Computed values

Crystal; Symmetry; System; Method; Remark; Result
Na2InRhCl6; R3, #146; keeping the Na2LiRhCl6 lattice; r²SCAN+D3(BJ); -; largest spin moment on one atom 1.650 μB
In3Al4P4As3; R3m, #160; pressure: 2 GPa; PBEsol; -; volume 22.9 Å³ per atom
KLaHf2O6; C2/m; -; HSE06; -; formation energy -3.23 eV per atom
InGa2BSb4; Pm, #6; -; r2SCAN; -; density of states within about 0.2 eV of the Fermi level 0.040 states/eV per atom
cinnabar-type HgSe; P3221; +3% biaxial strain in the (11-20) plane; rVV10; -; "energy relative to the unstrained cell 7.390 meV/atom; mean in-plane stress, positive in tension 1.343 GPa"
BBr3; P6_3/m, #176; pressure: 4 GPa; PET-OMAD-S+D3(BJ) (machine-learned potential); without LO-TO splitting; highest zone-center phonon 809 cm⁻¹
Cd5HgSe4Te2; P3m1; -; SCAN0; -; calculated smallest direct gap 1.304 eV
Ca4SSe3; Cmmm, #65; -2.4% biaxial strain parallel to (001); PBEsol; -; volume 23.7 Å³ per atom
Ge2Bi2S5; R3m, #160; -; rVV10; -; lowest optical phonon at the zone centre (negative if imaginary) 28.23 cm⁻¹
LiBaInSb2; I-4m2, #119; -; r2SCAN; -; formation energy -0.84 eV per atom
Co2Sn3Ge; Pn-3m, #224; -; HSE06; -; calculated band gap 0.00 eV
Sn3Si4C3; R3m, #160; +3% biaxial strain parallel to (0001); r2SCAN; doubtful; "density of states within about 0.2 eV of the Fermi level 0.093 states/eV per atom; energy relative to the unstrained cell 17.75 meV/atom"